## GaI2Cl [P-1]
HSE06 results
theoretical Eg^dir: 3.24 eV
theoretical band gap with SOC: 3.01 eV
theoretical smallest direct gap including spin–orbit coupling (SOC): 3.01 eV

## Cs2B2S3O13 [P21/c]
HSE06 results
theoretical Eg^dir: 7.96 eV
theoretical band gap with SOC: 7.94 eV

## C3H12B5NO10 [P-1]
HSE06 results
theoretical Eg^dir: 8.05 eV
theoretical band gap with SOC: 8.00 eV

## CrLiCs2I6 [P-3m1]
HSE06 results
theoretical Eg^dir: 2.04 eV
theoretical band gap with SOC: 1.86 eV

## Ni2ZnO4 [Cm]
HSE06 results
theoretical Eg^dir: 1.40 eV

## MgZnV4O10 [Amm2]
HSE06 results
theoretical Eg^dir: 3.61 eV

## (NH4)2Zn5(HPO3)6·4H2O [P-1]
HSE06 results
theoretical Eg^dir: 7.22 eV
theoretical band gap with SOC: 7.22 eV

## NpInPb2O8 [Cmmm]
HSE06 results
theoretical Eg^dir: 1.28 eV

## Cu3Mn(PO4)4 [Pm]
r2SCAN+U results
theoretical Eg^dir: 0.21 eV

## Nb2AgLaO7 [I-4m2]
HSE06 results
theoretical Eg^dir: 2.63 eV
theoretical band gap with SOC: 2.47 eV
theoretical smallest direct gap including spin–orbit coupling (SOC): 2.47 eV

## Na3YNp2S6 [C2/m]
HSE06 results
theoretical Eg^dir: 1.77 eV

## TiNpLi2S4 [P2/m]
HSE06 results
theoretical Eg^dir: 0.46 eV

## Li2RhO3 (lithium rhodate(IV)) [Fddd]
HSE06 results
theoretical Eg^dir: 1.25 eV

## PuCdMg2O6 [R3]
HSE06 results
theoretical Eg^dir: 2.58 eV

## Rb2SbBrCl6 [P-1]
HSE06 results
theoretical Eg^dir: 1.65 eV
theoretical band gap with SOC: 1.42 eV
theoretical smallest direct gap including spin–orbit coupling (SOC): 1.56 eV

## Am2FeSbO7 [Imma]
HSE06 results
theoretical Eg^dir: 2.20 eV